First-principles data

Within transition-state theory on optB88-vdW//r2SCAN+rVV10, the reaction O-H* + SiMe3(NEt2) → O-SiMe3* + HNEt2 (SiMe3(NEt2) = (diethylamino)trimethylsilane) on amorphous SiO2 with 4.1 OH per nm² (1.45 nm² cell, gas at 10 Pa) (remark: r2SCAN+rVV10 missed its lab check on sticking probabilities; one patch of a glass that a learned potential made; the adsorbed and transition states count from slightly different forms of the surface; the reference surface relaxed to a lower form; the slab has a lower form) is found to have a log10 of the site-normalized net reaction rate in s⁻¹ at 150 °C, with competing channels neglected of 4.3, a log10 of the site-normalized net reaction rate in s⁻¹ at 250 °C, with competing channels neglected of 3.9, a log10 of the site-normalized net reaction rate in s⁻¹ at 350 °C, with competing channels neglected of 3.0 and a log10 of the site-normalized net reaction rate in s⁻¹ at 450 °C, with competing channels neglected of 2.2.

Within transition-state theory on optB88-vdW//r2SCAN+rVV10, the reaction O-H* + HfCp(NMe2)3 → O-Hf(C5H5)(NMe2)2* + HNMe2 (HfCp(NMe2)3 = (cyclopentadienyl)tris(dimethylamido)hafnium) at a full inhibitor layer of 2,2,6,6-tetramethyl-3,5-heptanedione (enol) (bound by Hthd + OH* → C11H19O2* + H2O; 1.7 per nm²), less one molecule per cell, on amorphous HfO$_2$ surface with an OH density of 6.7 nm⁻² (1.19 nm² cell, gas at 10 Pa) (remark: not checked against measurements; one patch of a glass that a learned potential made; with estimated vibrations) is found to have a log10 of the site-normalized net reaction rate in s⁻¹ at 150 °C, with competing channels neglected of 4.1, a log10 of the site-normalized net reaction rate in s⁻¹ at 250 °C, with competing channels neglected of 4.1 and a log10 of the site-normalized net reaction rate in s⁻¹ at 350 °C, with competing channels neglected of 3.9.

Within transition-state theory on rev-vdW-DF2//r2SCAN+rVV10, the reaction Mo(NtBu)2(NMe2)* + H2 → MoH(NtBu)(NHtBu)(NMe2)* on AlN(0001), with NH2 on three in four of the top Al atoms and NH3 on the rest, carrying the product of N-H* + Mo(NtBu)2(NMe2)2 → N-Mo(NtBu)2(NMe2)* + HNMe2 (1.00 nm² cell, gas at 10 Pa) (remark: not checked against measurements; the polar slab has an unscreened field; the precursor's own reaction is doubtful; the product can fall back, so it assumes a further step that takes 1 s; with estimated vibrations) is found to have a log10 of the site-normalized net reaction rate in s⁻¹ at 150 °C, with competing channels neglected of -20.4, a log10 of the site-normalized net reaction rate in s⁻¹ at 250 °C, with competing channels neglected of -18.7, a log10 of the site-normalized net reaction rate in s⁻¹ at 350 °C, with competing channels neglected of -17.6 and a log10 of the site-normalized net reaction rate in s⁻¹ at 450 °C, with competing channels neglected of -16.8.

Within transition-state theory on rev-vdW-DF2//r2SCAN+rVV10, the reaction OH* + Hthd → thd* + H2O (Hthd = 2,2,6,6-tetramethyl-3,5-heptanedione (enol)) on amorphous Al$_2$O$_3$ surface with an OH density of 7.2 nm⁻² (2.22 nm² cell, gas at 10 Pa) (remark: this method missed its lab check on sticking probabilities; one patch of a glass that a learned potential made; the slab has a lower form) is found to have a log10 of the site-normalized net reaction rate in s⁻¹ at 150 °C, with competing channels neglected of 4.2, a log10 of the site-normalized net reaction rate in s⁻¹ at 250 °C, with competing channels neglected of 3.4, a log10 of the site-normalized net reaction rate in s⁻¹ at 350 °C, with competing channels neglected of 2.5 and a log10 of the site-normalized net reaction rate in s⁻¹ at 450 °C, with competing channels neglected of 1.8.

Within transition-state theory on r2SCAN+rVV10, the reaction MoO2Cl2 → MoO2Cl* + Cl* at a full inhibitor layer of HCOOH (bound by HCOOH → CHO2* + ½ H2; 7.2 per nm²), less one molecule per cell, on clean Mo(110) surface (1.54 nm² cell, gas at 10 Pa) (remark: not checked against measurements; the product can fall back, so it assumes a further step that takes 1 s; with estimated vibrations) is found to have a log10 of the site-normalized net reaction rate in s⁻¹ at 250 °C, with competing channels neglected of -8.0, a log10 of the site-normalized net reaction rate in s⁻¹ at 400 °C, with competing channels neglected of -6.2 and a log10 of the site-normalized net reaction rate in s⁻¹ at 550 °C, with competing channels neglected of -6.2.

The reaction O-H* + HfCpCl3 → O-Hf(C5H5)Cl2* + HCl (HfCpCl3 = trichloro(cyclopentadienyl)hafnium) on hydroxylated monoclinic ZrO2(-111), with 4.5 bridging OH per nm² (1.33 nm² cell, gas at 10 Pa) was studied in transition-state theory on HSE06-D3(BJ)//r2SCAN+rVV10 (remark: r2SCAN+rVV10 missed its lab check on sticking probabilities; a higher saddle may lie on the way; an unconfirmed saddle; an upper limit; includes a rearrangement of the surface; with estimated vibrations), where its log10 of the site-normalized net reaction rate in s⁻¹ at 150 °C, with competing channels neglected equals -7.3, its log10 of the site-normalized net reaction rate in s⁻¹ at 250 °C, with competing channels neglected equals -3.6, its log10 of the site-normalized net reaction rate in s⁻¹ at 350 °C, with competing channels neglected equals -1.0 and its log10 of the site-normalized net reaction rate in s⁻¹ at 450 °C, with competing channels neglected equals 0.8.

The reaction O-H* + Hf(NO3)4 → O-Hf(NO3)3* + HNO3 on amorphous TiO$_2$ surface with an OH density of 4.1 nm⁻² (1.46 nm² cell, gas at 10 Pa) was studied in transition-state theory on optB88-vdW//r2SCAN+rVV10 (remark: r2SCAN+rVV10 missed its lab check on sticking probabilities; one patch of a glass that a learned potential made), where its log10 of the site-normalized net reaction rate in s⁻¹ at 150 °C, with competing channels neglected equals 2.4, its log10 of the site-normalized net reaction rate in s⁻¹ at 250 °C, with competing channels neglected equals 4.0, its log10 of the site-normalized net reaction rate in s⁻¹ at 350 °C, with competing channels neglected equals 3.8 and its log10 of the site-normalized net reaction rate in s⁻¹ at 450 °C, with competing channels neglected equals 3.4.

Within transition-state theory on optB88-vdW//r2SCAN+rVV10, the reaction Ru(tmm)(CO)3 → Ru(tmm)(CO)2* + CO (Ru(tmm)(CO)3 = tricarbonyl(trimethylenemethane)ruthenium) at a full inhibitor layer of 2,2,6,6-tetramethyl-3,5-heptanedione (enol) (bound by Hthd + NH2* → C11H19O2* + NH3; 1.7 per nm²) on amorphous Si$_3$N$_4$ surface with 4.3 NH$_2$ nm⁻² and 4.3 NH nm⁻² (1.16 nm² cell, gas at 10 Pa) (remark: not checked against measurements; from a constrained structure, not a true saddle; its edge-sharing tetrahedra may be unusually reactive; one patch of a glass that a learned potential made; the final products' energy is unknown; the slab has a lower form; with estimated vibrations) is found to have a log10 of the site-normalized net reaction rate in s⁻¹ at 150 °C, with competing channels neglected of -54.9, a log10 of the site-normalized net reaction rate in s⁻¹ at 250 °C, with competing channels neglected of -44.4 and a log10 of the site-normalized net reaction rate in s⁻¹ at 350 °C, with competing channels neglected of -37.3.

The reaction SiMe(NMe2)3 → SiMe(NMe2)2* + NMe2* (SiMe(NMe2)3 = tris(dimethylamino)(methyl)silane) on bare TiN(100) surface (1.16 nm² cell, gas at 10 Pa) was studied in transition-state theory on r2SCAN+rVV10 (remark: this method missed its lab check on sticking probabilities; the product can fall back, so it assumes a further step that takes 1 s), where its log10 of the site-normalized net reaction rate in s⁻¹ at 150 °C, with competing channels neglected equals -4.2, its log10 of the site-normalized net reaction rate in s⁻¹ at 250 °C, with competing channels neglected equals -7.0, its log10 of the site-normalized net reaction rate in s⁻¹ at 350 °C, with competing channels neglected equals -8.8 and its log10 of the site-normalized net reaction rate in s⁻¹ at 450 °C, with competing channels neglected equals -10.1.

Within transition-state theory on r2SCAN+rVV10, the reaction ZrCp(NMe2)3 → C11H22N3Zr* + H* (by C-H scission; ZrCp(NMe2)3 = (cyclopentadienyl)tris(dimethylamido)zirconium) on clean W(110) surface (1.13 nm² cell, gas at 10 Pa) (remark: this method missed its lab check on sticking probabilities; assumes that the H is carried off; crowded by its periodic images; the adsorbed molecule has a nearly broken bond) is found to have a log10 of the site-normalized net reaction rate in s⁻¹ at 150 °C, with competing channels neglected of 1.5, a log10 of the site-normalized net reaction rate in s⁻¹ at 250 °C, with competing channels neglected of 3.3, a log10 of the site-normalized net reaction rate in s⁻¹ at 350 °C, with competing channels neglected of 4.0 and a log10 of the site-normalized net reaction rate in s⁻¹ at 450 °C, with competing channels neglected of 4.0.

The reaction [C6H5N]H* + Hf(NO3)4 → [C6H5N]Hf(NO3)3* + HNO3 at a full inhibitor layer of aniline (bound by aniline → C6H6N* + ½ H2; 5.4 per nm²) on clean Cu(111) surface (1.48 nm² cell, gas at 10 Pa) was studied in transition-state theory on rev-vdW-DF2//r2SCAN+rVV10 (remark: not checked against measurements; a lower path may exist; from a constrained structure, not a true saddle; the final products' energy is unknown; with estimated vibrations), where its log10 of the site-normalized net reaction rate in s⁻¹ at 150 °C, with competing channels neglected equals -91.4, its log10 of the site-normalized net reaction rate in s⁻¹ at 250 °C, with competing channels neglected equals -74.1 and its log10 of the site-normalized net reaction rate in s⁻¹ at 350 °C, with competing channels neglected equals -62.3.

The reaction Ru(tmm)(CO)3 → Ru(tmm)(CO)2* + CO* (Ru(tmm)(CO)3 = tricarbonyl(trimethylenemethane)ruthenium) at a full inhibitor layer of pyridine (bound by pyridine → C5H4N* + H*; 3.8 per nm²), less one molecule per cell, on bare C54-TiSi2(001) (1.57 nm² cell, gas at 10 Pa) was studied in transition-state theory on optB88-vdW//r2SCAN+rVV10 (remark: not checked against measurements; from a constrained structure, not a true saddle; the slab has a lower form; the top may be a constrained point on the way into the layer; with estimated vibrations), where its log10 of the site-normalized net reaction rate in s⁻¹ at 150 °C, with competing channels neglected equals -23.8, its log10 of the site-normalized net reaction rate in s⁻¹ at 250 °C, with competing channels neglected equals -19.7 and its log10 of the site-normalized net reaction rate in s⁻¹ at 350 °C, with competing channels neglected equals -16.9.